Computed values

LAK with a full core hole on r2SCAN geometries predicts that an O atom (neighbours Ga at 1.85 Å (which has 3 O), Zn at 1.95 Å (4 O), In at 2.06 Å (6 O); 3.23 Å from the defect) at an O vacancy (charge 0; the missing O was bonded to 3 Ga; nearest metals Ga at 1.4 Å, Ga at 1.6 Å, Ga at 2.1 Å, Ga at 2.8 Å and Ga at 3.4 Å) in amorphous oxide with a metal composition of In:Ga:Zn = 1:4:1 (convolved with a 1 eV broadening function, energies calibrated on the observed peak of ZnO) (remark: not checked against measurements; a learned potential made the glass) has a σ_peak (O K-edge absorption, 1st of 3 peaks) of 0.93 Mb, a σ_peak (O K-edge, 2nd of 3 peaks) of 0.58 Mb and a peak absorption cross section σ_peak at the oxygen K edge (3rd peak out of 3) of 0.54 Mb.
PBEsol + non-self-consistent spin-orbit coupling on rescaled r2SCAN geometries gives a freestanding 1.16 nm (100) film of cubic Mo3Si (space group Pm-3n) (thickness: 9 atomic layers, termination: Mo/Si on each face, T = 300 K, J ∥ more conductive in-plane <100> axis) (remark: not checked against measurements) a G_ball/W of 12.2 G₀/nm, a conductance per unit cross-section in the ballistic limit of 0.818 ×10¹⁵ S/m², a ballistic conductance per unit area relative to bulk of 1.02 and a σ/σ_bulk (same constant τ) of 0.824.
hybrid DFT (HSE06) gives Si on Al's site next to Zr on Al's site in wurtzite AlN (space group P63mc) (charge 0, spin 1, about C1 symmetry, nucleus: Zr with 5 N at 2.12 to 2.67 Å, part of the defect and with the most spin) (remark: hardly checked against measurements for such a metal; much of the isotropic part may be the PAW potential's error; the isotropic part is numerically unsure by about 3 MHz; the orbital term is left out, and may be large; the isotropic part lacks core polarization) an isotropic component of the ⁹¹Zr hyperfine tensor of 65.9 MHz.
r2SCAN on r2SCAN+rVV10 geometries predicts that a surface Zn atom (bonded to 3 O, and to N of the adsorbate; 0.1 Å above the adsorbate-free surface's top heavy atom; one of 2 alike) beside the adsorbed product of the step ZrCp(NMe2)3 → Zr(C5H5)(NMe2)2* + NMe2* on bare (10-10) facet of hexagonal wurtzite ZnO (0.75 nm⁻² coverage) (remark: the product may have lower forms) has a ground-state q_Bader(Zn) of 1.23 e and a Bader charge on core-ionised Zn, counting the hole's positive charge of 1.78 e.
r2SCAN ΔSCF on r2SCAN+rVV10 geometries gives a surface Pt atom (bonded to H and 9 Pt, and to Si of the adsorbate; 0.1 Å above the adsorbate-free surface's top heavy atom) beside reacted SiH3(NiPr2) (split into C6H14NSi (on Pt) and 3 × H (on Pt)) on clean (111) surface of platinum (0.94 nm⁻² coverage) (remark: its lab check passed, but had no case like this; other products may be lower) a Pt 4f7/2 binding energy (referenced to the Fermi level, calibrated to one measured line) of 71.47 eV, a Pt 4f7/2 core-level shift with respect to the substrate line of 0.41 eV, a ΔBE_initial(Pt 4f7/2) vs. substrate peak of -0.06 eV and a final-state component of the Pt 4f7/2 CLS (referenced to the substrate line) of 0.47 eV.
DFT (r2SCAN) gives V_Zr-Si_Zr in m-ZrO2 (charge -4, C1 symmetry, local vibrational mode: the 3rd highest of 3, mainly a stretch of O-Si) a fraction of the mode's kinetic energy on one O atom 1.65 Å from the defect Si atom of 0.63, a fractional contribution of the defect's silicon atom to the kinetic energy of the mode of 0.22, a fraction of the mode's kinetic energy on one O atom 1.70 Å from the defect Si atom of 0.04 and a fraction of the mode's kinetic energy on one O atom 1.58 Å from the defect Si atom of 0.02.
HSE06 on r2SCAN+rVV10 geometries predicts that polar orthorhombic HfO2 with Ti substituting for 12.5% of the cations ((001)-oriented film at 0% biaxial strain, single Hf28Ti4O64 special quasirandom structure, lowest unconstrained polarization-switching path found for 32 formula units) (remark: not checked against measurements; the path passes a structure below both polar states) has a switching barrier Eb of 35.9 meV per formula unit.
rev-vdW-DF2 gives the reaction Ni(dmap)* + H* → Ni* + Hdmap* on Al-terminated Ni2Al3(10-11) (Hdmap: 1-dimethylamino-2-propanol, dmap: 1-dimethylamino-2-propoxide) (remark: the saddle is only one stage's, and another may be higher; DFT didn't follow the whole path) a transition-state Ni–N bond length for the bond being broken of 2.07 Å, a forming O-H bond distance at the TS of 1.28 Å, an imaginary frequency of the transition state (magnitude, rigid slab) of 1196 cm⁻¹, a Q_ads^TS (Bader, net) of -2.25 e and a ΔZPE‡ (forward) of -0.06 eV.
DD-r2SCAN gives C on O's site next to a vacancy of O in beta-Ga2O3 (space group C2/m) (on the O site with 3 Ga neighbours at a mean 1.91 Å and the O site with 4 Ga neighbours at a mean 2.01 Å, net spin 1 μB at charge -1 and 0 μB at charge -2, in a metastable form at charge -2) (remark: one charge is never the lowest (negative U); such values missed their lab check) a vertical photoionisation energy for electron release from charge state -2 of 1.96 eV.
DD-PBE0 on HSE06 geometries predicts that S_O-Ge_Si in low quartz (SiO2) (defect charge -1, electron spin 1/2, point symmetry ~C1) (remark: a lower, rearranged state exists) has a total spin-up minus spin-down population of the Ge atoms of 0.41 electrons, a total spin-up minus spin-down population of the O atoms of 0.27 electrons, a total spin-up minus spin-down population of the S atoms of 0.31 electrons and a total spin-up minus spin-down population of the Si atoms of 0.01 electrons.
PBEsol on HSE06 geometries predicts that Sn_La in hexagonal La2O3 (charge -2, spin 1/2, about C1 symmetry, nucleus: La with 7 O at 2.32 to 2.81 Å, 4.03 Å from the atom with the most spin, mean of 2 alike) (remark: this charge is never the stable one; the isotropic part lacks core polarization) has a ¹³⁹La Fermi contact hyperfine coupling of 19.0 MHz and a b(¹³⁹La) (A∥ = a_iso + 2b) of 2.47 MHz.
harmonic transition-state theory on optB88-vdW//rev-vdW-DF2 gives the reaction Ni(Me-amd)2* + H* → Ni(Me-amd)* + HMe-amd* on Al/Ni-terminated NiAl(110) precovered with 11.0 H per nm² (1.64 nm² cell, HMe-amd: N,N'-dimethylacetamidine, Me-amd: N,N'-dimethylacetamidinate) (remark: the same calculation in rev-vdW-DF2 missed its lab check on clean surfaces' barriers; the barrier may be far too high, as the path may not begin at the reactant's lowest pose; the surface itself rearranges; the layer rearranges into a higher form than its reference, and a lower one may exist; the path's real top is probably higher; the barrier may be too low, as DFT didn't follow the whole path; a lower path may have been missed; only an estimate, as no saddle converged; may be too fast, as any rise to the separated fragments isn't counted) a log10(kf/s⁻¹) at 200 °C, per site at unit coverages of -13.2, a log10(kf/s⁻¹) at 300 °C, per site at unit coverages of -8.5 and a log10(kf/s⁻¹) at 400 °C, per site at unit coverages of -5.2.
HISS gives interstitial oxygen near the interface between Al2O3 and Ge(001) (1.5 Å into the Ge from interface 2, the lower (001) face of Ge against Al2O3, bonded to 2 Ge at charge 0, bonded to 1 Al + 2 Ge at charge -2) (remark: one site in one model; shallow levels aren't counted) an equilibrium charge state for any Fermi level position in the Ge gap of 0.00 e.
DD-r2SCAN gives V_As-Si_As in zinc blende GaAs (total spin moment of 1 μB in the -1 charge state and 0 μB in the -2 charge state, with a metastable structure in the -1 charge state) (remark: one charge is never the lowest (negative U); the pair isn't bound at some charges) a (-1/-2) double acceptor level above the valence band of 1.01 eV and a (-1/-2) double acceptor level below the conduction band of 0.34 eV.
r2SCAN ΔSCF predicts that Sn_Hf-Sc_Hf in m-HfO2 (charge -1, atom: Sc with 7 O at 2.06 to 2.33 Å, part of the defect) (remark: such values missed their lab check, which had only other elements) has a Sc 2p XPS chemical shift vs. Sc on the Hf site (q = -1) of 0.03 eV, an initial-state term of ΔEB(Sc 2p) (reference: Sc on the Hf site, defect charge -1) of 0.04 eV and a final-state contribution to the Sc 2p core-level shift relative to Sc on the Hf site in charge state -1 of -0.01 eV.
ωB97X-D3(BJ) gives gaseous Zr(NMe2)3(O2CH)⁺ (doublet, cation of: tris(dimethylamido)(formato)zirconium) a smallest N–Zr–O valence angle of 83 deg, a max. bond angle N-Zr-O of 142 deg and a ∠O–Zr–O of 59 deg.